DFT results

single Pt adatom on a freestanding 1T-ZrSe<sub>2</sub> monolayer / DFT-HSE06 / most stable charge state for E<sub>F</sub> at midgap: 0.00 e / q of the only stable charge state: 0.00 e
an adatom of Pt on free-standing monolayer 1T-HfSe2 / r²SCAN+rVV10 / most stable charge state for E<sub>F</sub> at midgap: 0.00 e
Zr_Mo–H_ad complex in free-standing monolayer 2H-MoTe<sub>2</sub> / dielectric-dependent range-separated hybrid r²SCAN (remark: a charge is only barely stable) / most stable charge state for E<sub>F</sub> at midgap: -1 e / most positive stable charge state: 1 e / minimum stable defect charge q<sub>min</sub>: -1 e
Se_S + V_S pair on opposite faces of a free-standing 2H-MoS<sub>2</sub> monolayer / r²SCAN+rVV10 / most stable charge state for E<sub>F</sub> at midgap: 0.00 e
P on Se's site beside P on Se's site in the same plane in free-standing monolayer 2H-WSe<sub>2</sub> / rev-vdW-DF2 / most stable charge state for E<sub>F</sub> at midgap: -1 e
S on As's site in free-standing monolayer arsenene (buckled honeycomb) / r²SCAN+rVV10 / most stable charge state for E<sub>F</sub> at midgap: 0.00 e